{"compound": "IrNi2GaB", "space_group": "P4/mmm", "method": "OFR2", "formation energy [eV/atom]": -0.2}
{"compound": "rhombohedral Cd3 Hg2 S5", "space_group": "R3m, No. 160", "method": "r²SCAN+D4", "formation energy [eV/atom]": -0.6}
{"compound": "In2PAs", "space_group": "C2/m", "method": "HSE06", "volume [Å³/atom]": 22}
{"compound": "tetragonal Ag1 Ga6 Zn1", "space_group": "P4/mmm, No. 123", "method": "PET-OMat-S (machine-learned potential)", "elastic constant C11 [GPa]": 43.35, "elastic constant C12 [GPa]": 51.01, "elastic constant C13 [GPa]": 44.43, "elastic constant C33 [GPa]": 53.63, "elastic constant C44 [GPa]": 0.62}